Computed values

* splitting of surface-bound SiClF2 into surface-bound SiClF and one fluorine adatom on the nickel/silicon-terminated (010) face of NiSi (b the shortest axis, c the longest): rev-vdW-DF2 length of the breaking Si-F bond in the transition state 2.15 Å, transition-state imaginary-mode wavenumber with immobile slab atoms, sign dropped 77 cm^-1, net Bader charge of the adsorbate at the transition state -0.57 e, zero-point energy correction to the forward activation energy -0.03 eV
* dissociation of adsorbed SiHF3 into adsorbed SiHF2 and adsorbed F on the Si-terminated (021) surface of C49-TiSi2 (indexed with a < c < b): rev-vdW-DF2 length of the breaking Si-F bond in the transition state 1.74 Å, transition-state imaginary-mode wavenumber with immobile slab atoms, sign dropped 92 cm^-1, net Bader charge of the adsorbate at the transition state -0.35 e, zero-point energy correction to the forward activation energy -0.04 eV